Calculations on the (021) surface plane of monoclinic P2Se5 in P21/c, no. 14 with r2SCAN+rVV10 yield a γ_surf of 0.17 J/m^2. Calculations on α-MnSe with hybrid DFT (HSE06) yield a calculated band gap of 2.31 eV. As measured, it has a band gap of 2.5 eV (NaCl type). With r2SCAN+U, we obtain for the (10-11) surface plane of trigonal INaNiO6 in P312, no. 149 (nonmagnetic calculation) (remark: may be polar) a γ_surf of 0.71 J/m^2. With r2SCAN+rVV10, we obtain for hexagonal PaSc in P-6m2, no. 187 a median-to-maximum ratio of the plasma frequencies along the three principal axes of 1, a solar absorptance of a flat surface of 28 %, a visible light transmittance of a film 10 nm thick of 20 %, a −Re(ε)/Im(ε) at a wavelength of 633 nm of 0.78, a reflectivity at 633 nm of 72 % and a polarization-dependent reflectance difference (633 nm) of 9 points.